PET-MAD-S 1.6 (machine-learned potential) gives substitutional Zn on the Li site (ZnLi) in LiPSiZr in P4/nmm (1 in 8) a substitution energy of 0.8 eV.
DFT-PBE predicts that MoRu (11-20) in P-6m2 (8.2 Å film) (remark: doubtful: it includes the strain energy of another functional's geometry) has an E_surf of 2.6 J m-2.
DFT-PBE predicts that AgCo3 (111) in Pm-3m (4.3 Å film) has a total magnetic moment per atom of 1.4 μ_B/atom.
DFT-PBE gives a neutral N-site vacancy (VN) (site 1 of 3) in N4Ti7Zr in Amm2 (24-atom cell) a mean radial shift ⟨Δr⟩ of the defect's first neighbours (negative if inward) of 0.031 Å and a largest displacement of a host atom of 0.054 Å.